First-principles data

compound & symmetry & case & theory & remark & result \\
\hline
amorphous SiO2 with 4.1 OH/nm² & - & reaction O-H* + MoO2Cl2 → O-MoO2Cl* + HCl at a full inhibitor layer of benzotriazole (bound by benzotriazole + OH* → C6H4N3* + H2O; 2.1 per nm²), less one molecule per cell,, 1.45 nm² cell & r2SCAN+rVV10 & not checked against measurements; one patch of a glass that a learned potential made; the reference layer relaxed to a lower form; the slab has a lower form & apparent activation energy relative to the separated reactants 0.23 eV; barrier height measured from the adsorbed state 1.08 eV; energy change of reaction from isolated reactants to adsorbed products -0.04 eV; reaction energy including product desorption, relative to the separated reactants 0.30 eV \\
a-Al2O3 with F coverage of 7.2 nm⁻² & - & Ta atom (bonded to 5 Cl, and to O of the surface) of intact adsorbed TaCl5, coverage 0.90 per nm² & HSE06 ΔSCF on r2SCAN+rVV10 geometries & its lab check passed, but had no case like this; one small patch, and a learned potential made the glass; the surface is metastable, as it has a lower form; its calibration, in a metal, may not carry over; a bond of the surface opens; less sure for a transition metal in a compound & Ta 4f7/2 core ionization energy (relative to the vacuum level of the surface with no adsorbate, calibrated using one experimental peak) 33.34 eV \\
amorphous InGaZnO4 with 6.9 OH groups/nm² & - & S atom (bonded to H and C, and to Ga of the surface; donating an H bond to O) of intact adsorbed EtSH, coverage 0.86 per nm² & HSE06 ΔSCF on r2SCAN+rVV10 geometries & not checked against measurements; one small patch, and a learned potential made the glass; the surface is metastable, as it has a lower form & ΔEB(S 2p3/2) relative to S bound to H and C in C₂H₅SH(g) -0.62 eV \\
complexation reaction [Al(H2O)6]³⁺ + C7H4O3²⁻ = [Al(C7H4O3)(H2O)4]⁺ + 2 H2O in water & - & ligand, in any protonation state: salicylate & r2SCAN-D4/SMD//B3LYP-D4 with no outer waters & the same calculation in ωB97M-V/SMD missed its lab check; the method's mean absolute error on like measurements is 8.8 log units & log₁₀ K_bind (25 °C) 34.1 \\
monoclinic HfO2 & #14 & Pd_Hf center, net spin 0 μB at charge 0 and 1 μB at charge -1 & hybrid DFT (HSE06) & such values missed their lab check & reorganisation energy λ for q = 0, starting at the q = -1 equilibrium geometry 1.18 eV; Huang–Rhys factor in charge state 0, starting from the geometry of charge state -1 24; effective phonon frequency ħΩ for charge state 0 in the 0/-1 configuration coordinate diagram 43 meV; reorganisation energy λ for q = -1, starting at the q = 0 equilibrium geometry 1.25 eV; Huang–Rhys factor in charge state -1, starting from the geometry of charge state 0 28; effective phonon frequency ħΩ for charge state -1 in the 0/-1 configuration coordinate diagram 39 meV \\
reaction Ru(acac)3(g) + 24 N2O(g) → Ru(s) + 15 CO2(g) + 21/2 H2(g) + 24 N2(g) & - & acac: acetylacetonate & rev-vdW-DF2 & this method missed its lab check, putting depositions too far uphill & reaction energy (electronic) -52.16 eV; reaction Gibbs energy at 200 °C with all gaseous species at partial pressures of 1 bar -71.38 eV; reaction Gibbs energy at 300 °C with all gaseous species at partial pressures of 1 bar -74.73 eV; reaction Gibbs energy at 400 °C with all gaseous species at partial pressures of 1 bar -78.14 eV \\
Sr and Zr co-doped wurtzite AlN (25% and 25% of cation sites, respectively) & - & stress-free, one quasi-random Al24Sr12Zr12N48 cell & DFT (LDA) & the same calculation in HSE06 missed its lab check & calculated electronic band gap (counting any defect levels) 1.26 eV \\
dimer-reconstructed clean (100) surface of silicon, p(2×2) with buckled dimers & - & etch step COF2(g) → COF (on 2 Si) + F (on 1 Si) (COF2 breaking its C-F bond), 1.18 nm² cell & transition-state theory on r2SCAN+rVV10 & not checked against measurements & log10 of the rate constant (s⁻¹) from the adsorbed state at 25 °C 5.4; log10 of the rate constant (s⁻¹) from the adsorbed state at 250 °C 8.4; log10 of the rate constant (s⁻¹) from the adsorbed state at 600 °C 10.1 \\
SiH4 adsorbed on bare GaN(10-10) & - & coverage 1.01 per nm², reacted: split into SiH3 (on N) and H (on Ga), 1 Si-H bond opened & rev-vdW-DF2//r2SCAN+rVV10 & not checked against measurements; other products may be lower & adsorption energy with surface reaction, referenced to the gas-phase molecule (exothermic negative) -2.29 eV \\
pair of neutral V and Ta atoms in vacuum & - & lowest electronic state found, positive if the Ta end is positive & scalar-relativistic r2SCAN & - & μ(R = 0.7 Å) -2.10 D; μ(R = 0.8 Å) -0.68 D; μ(R = 0.9 Å) -0.23 D; μ(R = 1 Å) -0.13 D; μ(R = 1.1 Å) -0.15 D; μ(R = 1.2 Å) -0.20 D \\
amorphous Si3N4 surface with 4.3 NH2 nm⁻² and 4.3 NH nm⁻² & - & reaction N-H* + MoO2Cl2 → N-MoO2Cl* + HCl at a full inhibitor layer of methanesulfonic acid (bound by MeSO3H + NH2* → CH3SO3* + NH3; 3.4 per nm²), less one molecule per cell,, 1.16 nm² cell, gas at 10 Pa & transition-state theory on ωB97M-V//r2SCAN+rVV10 & not checked against measurements; its edge-sharing tetrahedra may be unusually reactive; one patch of a glass that a learned potential made; the slab has a lower form; with estimated vibrations & log10 of the site-normalised net rate (s⁻¹) at 250 °C, parallel reactions not considered -7.0; log10 of the site-normalised net rate (s⁻¹) at 400 °C, parallel reactions not considered -5.7; log10 of the site-normalised net rate (s⁻¹) at 550 °C, parallel reactions not considered -4.8 \\
In-Ga-Zn oxide (amorphous, 2:1:2 metal atomic ratio) & - & Ga atom (bonded to 4 O at 1.80 to 1.90 Å), defect-free, quenched sample 3 & r2SCAN with semicore states & such values missed their lab check; a learned potential made the glass & quadrupole interaction constant C_Q of the ⁷¹Ga nucleus 21.4 MHz \\